| Formula | Case | Theory | Remark | Al 2p3/2 XPS binding energy referred to the vacuum level of the surface before adsorption and calibrated to a single measured peak [eV] |
|---|---|---|---|---|
| OH-terminated amorphous Al<sub>2</sub>O<sub>3</sub> (7.2 OH nm⁻²) | surface Al atom (bonded to 4 O; 3.0 Å below the adsorbate-free surface's top heavy atom) beside reacted Hf(NEtMe)4 (turned into C12H33HfN4 (with H from the slab, on O)), surface concentration Γ = 0.45 nm⁻² | PBEsol ΔSCF on r²SCAN+rVV10 geometries | its lab check passed, but had no case like this; one small patch, and a learned potential made the glass; the surface is metastable, as it has a lower form; its calibration, in a metal, may not carry over; other products may be lower | 79.08 |